DFT results

- InGaZnO4 (amorphous, low density, 4.75 g/cm³), O atom (bonded to 1 In and 2 Ga; 2.85 Å from the defect) at an O vacancy (charge 0; the missing O was bonded to 2 In and 1 Ga; nearest metals Ga at 1.6 Å, In at 1.8 Å, In at 2.4 Å, Ga at 3.4 Å and In at 3.6 Å): LAK on r2SCAN geometries (remark: such values missed their lab check; a learned potential made the glass) quadrupole coupling C_Q of ¹⁷O 4.73 MHz